MgBeSi2As4 (I-4) | r²SCAN | formation energy from the elements -0.3 eV per atom